{"formula": "SrCu4Au3O12", "sg": "Im-3, no. 204", "xc": "r2SCAN", "m(Au) [μB]": 0.08, "m(O) [μB]": 0.05}
{"formula": "BaMnUO6", "sg": "P312, no. 149", "xc": "r2SCAN+U", "m(Mn) [μB]": 2.61, "m(U) [μB]": 0.04}
{"formula": "Na6CuF8", "sg": "I4/mmm, no. 139", "xc": "r2SCAN+U", "m(Cu) [μB]": 0.81}
{"formula": "Ce4TiO4Se4", "sg": "C2/m, no. 12", "xc": "r2SCAN", "m(Ti) [μB]": 0.28}